Calculated properties

According to HSE06, Zn$_{Cd}$ (site 1 of 4) in rhombohedral Cd$_{6}$S$_{5}$Se [#146] (1-in-12 replacement) (remark: doubtful: it includes the strain energy of another functional's geometry) has a substitution energy of -0.27 eV.